Calculated properties

crystal; space group; theory; modulus of rigidity (Hill average) [GPa]; VRH-averaged elastic modulus E [GPa]; elastic stiffness coefficient c11 [GPa]; elastic stiffness coefficient c12 [GPa]; elastic stiffness coefficient c13 [GPa]; elastic stiffness coefficient c33 [GPa]
tetragonal BaZnGa; P4/nmm; r2SCAN; 16.29; 40.15; 70.55; 6.85; 17.26; 24.16